Calculated properties

At the rev-vdW-DF2 level, hexafluorobutadiene adsorbed on bare Co(0001) (coverage 1.19 per nm², intact) shows a shortest bond from adsorbate C to surface Co of 1.94 Å.